At the OFR2 level, Pt16BiSb (C2/m, monoclinic) (remark: doubtful: it includes the strain energy of another functional's geometry) shows an enthalpy of mixing ΔH_mix from the I4/mmm end members Pt8Sb and Pt8Bi of 0.871 meV per atom.